Relaxed structures from a DFT study of the reaction C2H5* + H* → C2H6(g) (recombinative desorption) at a threefold atom at the trench's edge and the dimer atom that it bears (In-C2H5 and As-H) on otherwise clean InAs(001)-β2(2×4)

They can include metastable forms and reference structures, such as a clean host or a free molecule. Learned potentials proposed many of the starting structures, and made any amorphous part.

A slab (As56C2H30In44), relaxed in r2SCAN+rVV10 with the first 56 atoms held:
132
Lattice="17.2042 0 0 0 17.2042 0 0 0 27.5" pbc="T T F"
H 0.987 0 6
H 3.314 0 6
H 7.615 0 6
H 9.589 0 6
H 11.916 0 6
H 16.217 0 6
H 3.314 4.301 6
H 5.288 4.301 6
H 7.615 4.301 6
H 11.916 4.301 6
H 13.89 4.301 6
H 16.217 4.301 6
H 0.987 8.602 6
H 3.314 8.602 6
H 7.615 8.602 6
H 9.589 8.602 6
H 11.916 8.602 6
H 16.217 8.602 6
H 3.314 12.903 6
H 5.288 12.903 6
H 7.615 12.903 6
H 11.916 12.903 6
H 13.89 12.903 6
H 16.217 12.903 6
As 2.15 0 6.994
As 6.452 0 6.994
As 10.753 0 6.994
As 15.054 0 6.994
As 2.15 4.301 6.994
As 6.452 4.301 6.994
As 10.753 4.301 6.994
As 15.054 4.301 6.994
As 2.15 8.602 6.994
As 6.452 8.602 6.994
As 10.753 8.602 6.994
As 15.054 8.602 6.994
As 2.15 12.903 6.994
As 6.452 12.903 6.994
As 10.753 12.903 6.994
As 15.054 12.903 6.994
In 2.15 2.15 8.514
In 6.452 2.15 8.514
In 10.753 2.15 8.514
In 15.054 2.15 8.514
In 2.15 6.452 8.514
In 6.452 6.452 8.514
In 10.753 6.452 8.514
In 15.054 6.452 8.514
In 2.15 10.753 8.514
In 6.452 10.753 8.514
In 10.753 10.753 8.514
In 15.054 10.753 8.514
In 2.15 15.054 8.514
In 6.452 15.054 8.514
In 10.753 15.054 8.514
In 15.054 15.054 8.514
As 12.897 2.108 9.966
As 4.323 2.175 10.025
As 0.049 2.252 9.964
As 8.62 2.269 10.025
As 8.619 6.34 10.016
As 4.325 6.423 10.029
As 12.898 10.718 9.963
As 4.323 10.79 10.024
As 8.623 10.826 10.033
As 0.049 10.856 9.964
As 8.62 14.948 10.024
As 4.326 15.028 10.03
As 12.971 6.44 10.143
As 17.192 6.415 10.128
As 12.973 15.047 10.135
As 17.192 15.019 10.131
In 8.702 0.008 11.35
In 4.372 8.61 11.45
In 8.732 8.564 11.383
In 4.381 0.001 11.468
In 16.973 0.127 11.475
In 16.956 8.725 11.466
In 13.33 0.075 11.555
In 13.106 4.162 11.624
In 4.417 4.294 11.627
In 13.284 8.691 11.565
In 13.173 12.785 11.59
In 4.431 12.908 11.635
In 17.114 4.229 11.693
In 8.701 4.322 11.719
In 17.13 12.831 11.696
In 8.68 12.89 11.692
As 2.092 0.012 12.844
As 6.572 0.004 12.846
As 2.082 8.622 12.831
As 6.564 8.625 12.831
As 10.948 8.552 12.834
As 10.949 17.185 12.792
As 15.108 3.42 13.248
As 2.237 4.293 13.202
As 10.867 4.304 13.219
As 2.249 12.91 13.206
As 10.891 12.906 13.208
As 15.171 0.918 13.263
As 6.53 4.272 13.303
As 15.162 9.51 13.256
As 15.118 12.013 13.253
As 6.539 12.912 13.322
In 2.9 1.989 14.339
In 10.244 1.986 14.297
In 2.844 6.619 14.309
In 2.883 10.599 14.328
In 10.251 10.59 14.285
In 2.898 15.226 14.321
In 10.191 15.213 14.311
In 11.008 6.611 14.632
In 6.396 6.662 14.551
In 6.529 10.525 14.64
In 6.567 1.895 14.668
In 6.558 15.306 14.654
H 13.608 6.724 15.346
H 13.015 4.294 15.758
As 8.684 7.455 15.768
C 12.742 6.445 15.952
As 8.681 1.247 16.233
As 4.42 7.358 16.234
As 4.453 9.842 16.241
As 8.659 9.893 16.214
As 4.462 15.962 16.243
As 8.654 15.968 16.25
As 4.469 1.241 16.254
C 12.895 5.049 16.54
H 12.626 7.205 16.727
H 12.032 4.763 17.147
H 13.779 4.983 17.182
H 8.639 7.025 17.218
